HSE gives O at the Se site of monolayer PdSe₂ in the pentagonal phase (free-standing) (remark: a hybrid suits the metal reservoir poorly; a lower bound, as the guest's own compounds aren't counted; not checked against measurements) a neutral-state formation energy, Se-rich, relative to O₂ gas for O of 0.43 eV and a neutral-state formation energy, Pd-rich, relative to O₂ gas for O of -0.22 eV. LAK on r2SCAN geometries gives an O atom (of a hydroxyl; neighbours Zn at 2.00 Å (which has 4 O), Zn at 2.12 Å (5 O), Zn at 2.19 Å (5 O); H at 0.990 Å; 0.99 Å from the defect) at interstitial H (charge +1; as a hydroxyl; nearest metals Zn at 2.4 Å, Zn at 2.5 Å, Zn at 2.6 Å, Zn at 2.8 Å and Zn at 2.9 Å) in amorphous In-Ga-Zn oxide (In:Ga:Zn = 1:3:6) (remark: such values missed their lab check; a learned potential made the glass; includes a lasting rearrangement of the glass) a ¹⁷O quadrupole coupling constant (C_Q) of -4.71 MHz and an asymmetry parameter of the nuclear quadrupole interaction of 0.04. RPBE//rev-vdW-DF2 predicts that the reaction SiH3OC(CH3)(CHC(CH3)(O))* → SiH2OC(CH3)(CHC(CH3)(O))* + H* on Si-terminated IrSi(011) (axes b < a < c) (remark: a lower, chelated state may have been missed; the saddle has no imaginary mode on a rigid slab; it probably has a faster way to split; the saddle is mainly another motion than the bond's breaking) has an energy barrier for the surface reaction from the adsorbed initial state of 0.02 eV. ωB97M-V//ωB97X-D3(BJ) predicts that the gas-phase dissociation RhCp(NCMe)⁻ → RhCp⁻ + MeCN (NCMe: acetonitrile) (remark: not checked against measurements; spin-contaminated) has a D(0 K) of 0.78 eV. transition-state theory on ωB97M-V//r2SCAN+rVV10 predicts that the reaction O-H* + MoCp2H2 → O-MoH(C5H5)2* + H2 (MoCp2H2 = bis(cyclopentadienyl)dihydridomolybdenum) on methylated amorphous SiO2 (a model of SiOCH), with 2.8 Si-CH3 and 1.4 OH per nm² (1.45 nm² cell, gas at 10 Pa) (remark: r2SCAN+rVV10 missed its lab check on sticking probabilities; one patch of a glass that a learned potential made; the slab may have a lower form; with estimated vibrations) has a log10 of the site-normalised net rate (s⁻¹) at 150 °C, parallel reactions not considered of -14.0, a log10 of the site-normalised net rate (s⁻¹) at 250 °C, parallel reactions not considered of -11.5, a log10 of the site-normalised net rate (s⁻¹) at 350 °C, parallel reactions not considered of -9.8 and a log10 of the site-normalised net rate (s⁻¹) at 450 °C, parallel reactions not considered of -8.5. DFT-LDA predicts that a 5-layer stack of MoS2 in AbA BcB CbC BcB CbC stacking (sites lettered from the bottom, anions in capitals) (remark: not checked against measurements) has a lattice constant (fixed at the monolayer value) of 3.120 Å, an electrostatic potential of the top vacuum region relative to the bottom one of -83.6 mV and an OOP 2D polarization (positive when pointing up) of -0.740 pC/m. scalar-relativistic r2SCAN gives an isolated pair of neutral Ni and Hg atoms (lowest electronic state found, classical scattering by the repulsive part of the potential, Ni striking Hg at rest, by laboratory energy) (remark: not checked against measurements) a nuclear stopping cross section at 129 eV of 208 eV Å², a nuclear stopping cross section at 388 eV of 398 eV Å², a nuclear stopping cross section at 1293 eV of 748 eV Å² and a nuclear stopping cross section at 3878 eV of 1260 eV Å². CCSD(T)//PBE0-D3(BJ) predicts that the gas-phase reaction GeCl3(NiPr2) → GeHCl3 + iPrN=CMe2 (remark: not checked against measurements) has a Δ‡H at 298 K (one step) of 268.9 kJ mol⁻¹.